Calculated properties

clean Ti(0001), C atom (in C5HF4O2; bonded to 2 C and O) of reacted hexafluoroacetylacetone (enol) (split into C5HF4O2 (on Ti), 2 × F (on Ti) and H (on Ti)), adsorbed at an areal density of 0.84/nm² by PBEsol ΔSCF on r2SCAN+rVV10 geometries (remark: not checked against measurements; other products may be lower) => core-level C 1s binding-energy shift (relative to C bonded to O and 2 C in gaseous Hhfac, 1.31, 1.36 and 1.52 Å from its heavy neighbours, after adding the adsorbate-free surface's work function) -3.25 eV
single Ge impurity atom in amorphous BN with sp² bonding, E_F = E_CBM − E_g/2 by r2SCAN (remark: not checked against measurements; the glass is a bond-switching model; no lower charge was tried; the guest binds to a flaw of the glass in some cells) => charge state with the lowest formation energy 0.00 e
aqueous cleavage of the In-O bond of In(OH)2(H2O)-OSn(OH)3 (a cluster model of an oxide of In, Ga, Zn or Sn, such as IGZO or ITO) by oxalic acid, 3 additional explicit water molecules, 1 M etchant, pathway in which the metal first binds the incoming group by ωB97M-V/SMD//B3LYP-D4 (remark: this method missed its lab check; includes the metal's uptake of water; the metal may hold too few waters; forms with a further bridge, which can be much lower, were left out) => ΔG(separated reactants → reactant complex) at 25 °C -67.3 kJ mol⁻¹, Gibbs free energy of the first transition state (In-O bond formation) relative to the separated reactants at 25 °C -33.4 kJ mol⁻¹, Gibbs free energy of the first intermediate (bond intact, new non-water ligand on the metal) relative to the separated reactants at 25 °C -131.4 kJ mol⁻¹, Gibbs energy of the 2nd intermediate with respect to the infinitely separated reactants at 25 °C (bond retained, new group other than water coordinated to the metal) -160.3 kJ mol⁻¹, relative Gibbs energy of the post-reaction complex (25 °C, separated reactants as zero) -53.3 kJ mol⁻¹
the aqueous cleavage of the Si-Cl bond of Si(SiH3)3-Cl (a cluster model of silicon after a halogen's etch) by HF2⁻, 1 further explicit water, etchant at 1 mol/L, associative path by ωB97M-V/SMD//B3LYP-D4 (remark: this method missed its lab check; with so few waters the separated reactants lie too high, so the etchant seems too reactive) => ΔG(separated reactants → reactant complex) at 25 °C 13.2 kJ mol⁻¹, Gibbs free energy of the first transition state (Si-F bond formation) relative to the separated reactants at 25 °C 15.2 kJ mol⁻¹, ΔG of the adduct intermediate with respect to the separate reactants at 25 °C -13.6 kJ mol⁻¹, relative Gibbs energy of the post-reaction complex (25 °C, separated reactants as zero) -22.8 kJ mol⁻¹
Ir in Fm-3m, (111) cleavage through a layer of interstitial F, fluorine sheet concentration 3.91/nm², equivalent to 1 in every 4 primitive planar cells, neutral supercell, split at an interlayer distance of 2.22 Å by r2SCAN (remark: r2SCAN probably overstates the clean faces' magnetism) => normal traction T_n at rigid opening δ = 0.25 Å 12.5 GPa, normal traction T_n at rigid opening δ = 0.45 Å 15.4 GPa, normal traction T_n at rigid opening δ = 0.49 Å 15.4 GPa, normal traction T_n at rigid opening δ = 0.65 Å 14.7 GPa, normal traction T_n at rigid opening δ = 0.9 Å 12.0 GPa, normal traction T_n at rigid opening δ = 2.2 Å 2.20 GPa
HfZrO4 in P-1, K interstitial (K_i), ordered alloy by HSE06 (remark: a lower state may be missing; the carriers may be the host's own; a further charge may be stable; this method missed its lab check) => maximum stable charge state, q_max 1 e, lowest stable defect charge state 0.00 e
β-Ga2O3 in C2/m, F on O's site next to a vacancy of Ga, on the Ga site with 4 O neighbours at a mean 1.84 Å and the O site with 3 Ga neighbours at a mean 1.91 Å, net spin 2 μB at charge 0 and 1 μB at charge -1 by HISS (remark: the host also self-traps holes; such barriers missed their lab check, and real ones can be far lower) => Marcus barrier height for hole trapping at the defect with charge -1 0.01 eV
V_O near the orthorhombic Hf0.5Zr0.5O2(100)/amorphous Al2O3 interface, 1.3 Å into the amorphous Al2O3 from interface 1, total charge 0, reaction: the O vacancy + H2 → 2 H on its cations by HISS + transition-state theory with a kT/h prefactor (remark: one path at one site in one model; not checked against measurements) => log10(k_rev/s⁻¹) with zero-point energy correction at 125 °C -16.9, log10(k_rev/s⁻¹) with zero-point energy correction at 400 °C -4.5
the reaction Ti(N(CH3)2)2Cl* → Ti(N(CH3)2)2* + Cl* on Si/Ti-terminated Ti5Si3(0001) by harmonic transition-state theory on optB88-vdW//rev-vdW-DF2 (remark: the same calculation in rev-vdW-DF2 missed its lab check on barriers; the program warned about an electronic state) => 200 °C forward rate constant, log10(k/s⁻¹) 7.6, 300 °C forward rate constant, log10(k/s⁻¹) 8.5, 400 °C forward rate constant, log10(k/s⁻¹) 9.2, log10 of the reverse rate coefficient in s⁻¹ per surface site at 300 °C, for unit coverages of the reacting species 5.5
amorphous SiO2 with 4.1 F atoms/nm², surface Si atom (bonded to 4 O, and to N of the adsorbate; 3.1 Å below the adsorbate-free surface's top heavy atom) beside intact adsorbed BuNH2, adsorbed at an areal density of 0.69/nm² by HSE06 ΔSCF on r2SCAN+rVV10 geometries (remark: its lab check passed, but had no case like this; one small patch, and a learned potential made the glass; the surface is metastable, as it has a lower form) => Si 2p3/2 binding energy (referenced to the vacuum level of the adsorbate-free surface, calibrated to one measured line) 109.37 eV, Si 2p3/2 relative binding energy (substrate line set to zero) -0.20 eV
amorphous In-Ga-Zn oxide (In:Ga:Zn = 1:3:2), Zn atom (bonded to 4 O; 3.67 Å from the defect) at an O vacancy with one H 2.5 Å away (charge -1; as H on metal; the missing O was bonded to 2 In, 1 Ga and 1 Zn; the metals nearest to the vacant site are In at 1.8 Å, In at 1.9 Å, Ga at 2.3 Å, Zn at 2.5 Å and Zn at 3.7 Å) by r2SCAN (remark: such values missed their lab check; a learned potential made the glass; metals trap two of the electrons, and in HSE06 such forms are almost never as stable as charge +1) => C_Q (e²qQ/h) of ⁶⁷Zn 21.5 MHz, quadrupole asymmetry parameter η 0.79
reaction SiCH3* + H* → CH4* + Si* on Mo/Si-terminated tetragonal MoSi2(110) by rev-vdW-DF2 (remark: this method missed its lab check) => E_a relative to separately adsorbed reactants 2.27 eV
In-Ga-Zn oxide (amorphous, 5:1:3 metal atomic ratio), O atom (of a hydroxyl; neighbours Zn at 2.02 Å (which has 4 O), Zn at 2.03 Å (4 O), Zn at 2.08 Å (4 O); H at 0.997 Å; 1.0 Å from the defect) at interstitial H (charge +1; as a hydroxyl; nearest metals Zn at 2.3 Å, Zn at 2.4 Å, Zn at 2.6 Å, In at 2.8 Å and Zn at 3.0 Å), broadening width 1 eV, energies corrected to reproduce the experimental peak in ZnO by r2SCAN with half a core hole (remark: not checked against measurements; a learned potential made the glass) => O K-edge absorption intensity at the top of peak 1 of 3 (as a cross section) 0.86 Mb, absolute height of the 2nd of 3 peaks in the oxygen K-edge absorption spectrum 1.45 Mb, O K-edge absorption cross section at the 3rd of 3 peaks 1.24 Mb
In-Ga-Zn oxide (amorphous, 3:1:2 metal atomic ratio), O atom (bonded to 1 Ga and 2 Zn; 3.64 Å from the defect) at interstitial H (charge -1; as a hydroxyl; nearest metals Ga at 2.6 Å, In at 2.7 Å, In at 2.7 Å, Zn at 2.8 Å and Zn at 2.8 Å) by r2SCAN (remark: such values missed their lab check; a learned potential made the glass; metals trap two of the electrons, and in HSE06 such forms are almost never as stable as charge +1; includes a lasting rearrangement of the glass) => ¹⁷O quadrupole coupling constant (C_Q) 4.82 MHz, quadrupole asymmetry parameter η 0.21
amorphous InGaO_x (In/Ga = 1/5), Ga atom (bonded to 5 O; to 4 O without the defect; 2.69 Å from the defect) at interstitial H (charge -1; as a hydroxyl; nearest metals Ga at 2.3 Å, Ga at 2.5 Å, Ga at 2.6 Å, Ga at 2.7 Å and Ga at 2.7 Å) by r2SCAN (remark: such values missed their lab check; a learned potential made the glass; metals trap two of the electrons, and in HSE06 such forms are almost never as stable as charge +1; includes a lasting rearrangement of the glass) => C_Q(⁷¹Ga) -23.5 MHz, quadrupole asymmetry parameter η 0.40
hydrogenated amorphous silicon carbide (SiC:H) with 42% H (modelled as Si40C44H60), reaction Si-C + HCl → Si-Cl + H-C of one molecule with one Si-C bond, at one 1.88 Å bond picked as typical, with the attacked Si bonded to 4 C, and the leaving C to 2 H and 2 Si at angles of 107°, 108° and 111° to the bond by r2SCAN on r2SCAN+rVV10 geometries (remark: the same calculation in r2SCAN+rVV10 missed its lab check on reaction energies; the glass is a bond-switching model) => reaction energy relative to the gas-phase molecule and the pristine glass (negative = exothermic) 1.37 eV
the reaction Cu(P(CH3)3)(acac)* → Cu(CH3C(O)CHC(CH2)O)(P(CH3)3)* + H* on Cu(111), acac: acetylacetonate by rev-vdW-DF2 => C–H distance in the transition state, breaking bond 1.66 Å, TS imaginary mode frequency with a frozen slab (absolute value) 1006 cm^-1, net atomic Bader charges summed over the adsorbate in the transition state -0.33 e, zero-point vibrational energy correction to the forward reaction barrier -0.18 eV
amorphous HfO2 on amorphous In3GaZn2O8, O atom (bonded to 1 Ga at 1.94 Å, 2 In at 2.20 to 2.24 Å and 1 Hf at 2.37 Å; 4.3 Å from the defect's centre; 1.1 Å into the amorphous In3GaZn2O8 from the interface) at an O vacancy (charge +2; 0.5 Å into the amorphous In3GaZn2O8 from the interface) in a stack by r2SCAN ΔSCF on HSE06 geometries (remark: atoms' shifts narrowly missed their lab check; one small model of the interface; includes a wider rearrangement of the stack) => O 1s core-level shift relative to the same atom in the defect-free structure 0.67 eV
the reaction Rh(CH2CHCH2)3* → Rh(CH2CHCH2)2(CH2CHCH)* + H* on Rh(211) precovered with 7.9 O per nm², 1.78 nm² cell by r2SCAN+rVV10//rev-vdW-DF2 (remark: the same calculation in rev-vdW-DF2 missed its lab check on clean surfaces' barriers; the slab's lower magnetic state isn't used; it binds differently on the clean surface) => transition-state energy relative to that on the clean surface, both referenced to the gas phase 2.27 eV
reaction Ni(CH2CHCH2)(Cp)* → Ni(CH2CHCH2)* + (Cp)* on Ni/Si-terminated NiSi(111) precovered with 1.7 CH2CHCH2 per nm², A = 1.16 nm² by RPBE//rev-vdW-DF2 (remark: no saddle, and the path may rise further) => ΔE_max of the proposed path vs. adsorbed reactant 0.43 eV, E_max of the proposed path vs. gas-phase reactant 0.16 eV
reaction MoH2Cp2(g) + 2/3 CH3OH(g) → Mo(s) + 10/3 CH3CCH(g) + 2/3 HCHO(g) by optB88-vdW//rev-vdW-DF2 (remark: this method missed its lab check, putting depositions too far uphill) => ΔE_elec of reaction 4.86 eV, Δ_rG at 200 °C, p_i = 1 bar for every gas 2.47 eV, Δ_rG at 300 °C, p_i = 1 bar for every gas 2.00 eV, Δ_rG at 400 °C, p_i = 1 bar for every gas 1.54 eV
PtAl2 in Fm-3m, Ir impurity, Δμ_i ≤ 0 and vacancy E_f ≥ 0 as the only bounds on the rich limits, no limits from other compounds by RPBE on r2SCAN geometries (remark: the same calculation in r2SCAN missed its lab check) => equilibrium activation energy for diffusion by the Al vacancy mechanism, relative to its most stable site (Pt-rich limit) 1.92 eV, activation energy for Al-vacancy-mediated diffusion at equilibrium under Al-rich conditions, referenced to the most stable site 6.94 eV
Ru in Fm-3m, under uniaxial compression along [100], all other stress components relaxed by r2SCAN (remark: run without spin, though a magnetic state lies lower at the highest stress; past the first instability in r2SCAN) => shortest interatomic distance d(Ru–Ru) at the highest stress for pairs that were neighbours before straining 2.59 Å, longest Ru–Ru bond length at peak stress (bonds as defined in the unstrained crystal) 2.85 Å
VN in P-6m2, vanadium-site Ca (Ca_V) by optB86b-vdW on r2SCAN geometries (remark: not checked against measurements; a structure wasn't relaxed in its final electronic state) => Ca impurity formation energy, referenced to bulk Ca and bulk V 4.68 eV